DFT results

CaSiP₂ [I4̄2d]
functional: r²SCAN
E above hull: 27 meV/atom
cohesive energy (E_coh): 4.18 eV atom⁻¹
density ρ: 2.49 g/cm³

AlAg₂Ba₂ [C2/c]
functional: r²SCAN
remark: metallic, and in good metals electrons carry most of the heat
B/G: 2.39
longitudinal wave speed c_L: 2.85 km/s
shear wave velocity: 1.48 km/s
average sound speed v_avg: 1.65 km/s
θ_Debye: 158 K
κ_L,min: 0.33 W/mK

Yb2Cr2C3 [C2/m]
functional: r²SCAN
density of states at the Fermi level: 0.51 per eV per atom

C15H14BrN [Cc]
functional: r2SCAN+rVV10
formation enthalpy: -0.01 eV atom⁻¹

Sn₄AuCu₃La₂ [P4̄m2]
functional: r²SCAN
ω_p: 4.06 eV
RMS Fermi velocity: 6.04 ×10⁵ m/s
electrical resistivity times electron MFP: 19.2 ×10⁻¹⁶ Ω m²
lowest free-carrier plasma energy: 3.60 eV
max. plasma freq.: 4.27 eV
resistivity–mean free path product along the best axis: 17.3 ×10⁻¹⁶ Ω m²

PdCrIrO6 [P-31c]
functional: r²SCAN
main component V_zz of the EFG tensor at Cr: 0.47 ×10²¹ V/m²
(V_xx − V_yy)/V_zz at the Cr site: 0.00
magnitude of C_Q(Cr): 1.70 MHz
highest Cr NQR frequency: 0.848 MHz
main component V_zz of the EFG tensor at O: 9.28 ×10²¹ V/m²
(V_xx − V_yy)/V_zz at the O site: 0.92

InLa₂Si₂ [Pbam]
functional: r²SCAN
average volume per atom: 25.6 Å3/atom

Zn₂RuLa [C2/c]
functional: r²SCAN
CIE 1976 lightness: 80
colour parameter a*: 0.00
CIE b*: 3
metric chroma C*_ab: 3

PtTl₃K₃O₈ [R3̄m]
functional: HSE
theoretical direct band gap: 2.28 eV
theoretical band-gap energy (incl. SOC): 2.06 eV
theoretical min. direct gap (incl. SOC): 2.16 eV

Ca2VO4 [P21/c]
functional: r2SCAN+U shifted to the HSE06 gap
refractive index n (λ → ∞): 1.92
optical dielectric constant: 3.67
n(589 nm): 1.96
zero-frequency electronic birefringence Δn(0): 0.097
double refraction for 589 nm light: 0.108
reciprocal dispersive power: 23

La₃SbAs₂ [Immm]
functional: r2SCAN+rVV10
electron occupation of the 5d subshell per lanthanum atom: 1.9
electron occupation of the 4f subshell per lanthanum atom: 0.2
centre of gravity of the occupied La 4f states with respect to the Fermi energy: -1.18 eV
electron occupation of the 5s subshell per antimony atom: 1.5
centre of gravity of the occupied Sb 5s states with respect to the Fermi energy: -8.35 eV
electron occupation of the 5p subshell per antimony atom: 3.8

Sr2La3Si7 [P-62m]
functional: r²SCAN
formation enthalpy: -0.66 eV atom⁻¹

vanadium(IV) sulfate (V(SO₄)₂) [P1]
functional: HSE
theoretical bandgap: 2.38 eV

LaCrO4 [P21/c]
functional: HSE
theoretical direct band gap: 2.40 eV

C6H10Cl2N2O [P-1]
functional: r2SCAN+rVV10
electron effective mass m_e* along the a direction: 1.4 m0
electron effective mass at 18° from the b axis: 32 m0

Al₉Fe₃Si [P6₃/mmc]
functional: r²SCAN
modulus of rigidity (G): 88.2 GPa
Young's modulus (Y): 213 GPa
Poisson ratio: 0.21
density ρ: 4.07 g/cm³
bulk modulus under hydrostatic loading: 122 GPa
elastic anisotropy (universal index): 0.05

CuLaCa₂ [P4mm]
functional: r²SCAN
mean Bader atomic volume of calcium: 27.3 Å^3
mean Bader atomic volume of lanthanum: 41.4 Å^3
mean Bader atomic volume of copper: 33.8 Å^3

PdMg₂Si₂ [P4/mbm]
functional: r²SCAN
CIE 1976 lightness: 77
colour parameter a*: -1
CIE b*: 0.00
metric chroma C*_ab: 2

BiTiS3 [Pnma]
functional: r2SCAN+rVV10
magnitude of m_s(Ti) with SOC: 0.66 μ_B
net spin moment with SOC: 0.92 μB per formula unit

Rb2PaUO6 [P4/mmm]
functional: r²SCAN
main component V_zz of the EFG tensor at Rb: 0.02 ×10²¹ V/m²
(V_xx − V_yy)/V_zz at the Rb site: 0.00
magnitude of C_Q(Rb): 0.066 MHz
highest Rb NQR frequency: 0.033 MHz

Ni₆FeAs [P4/mmm]
functional: r²SCAN
formation enthalpy: -0.12 eV atom⁻¹

SrCa2Zn9 [R-3m]
functional: r²SCAN
Zn–Zn nearest-neighbor distance: 2.63 Å
Ca–Zn nearest-neighbor distance: 3.17 Å
Sr–Zn nearest-neighbor distance: 3.19 Å

GaRuCoNb [F4̄3m]
functional: r²SCAN
incompressibility: 216 GPa

TiCuSr₂S₅ [Cmc2₁]
functional: r²SCAN
formation enthalpy: -1.59 eV atom⁻¹